Computed values

Task: estimate the HSE06 result for rock-salt ScP [Fm-3m].
Answer: calculated gap between filled and empty levels 0.000 eV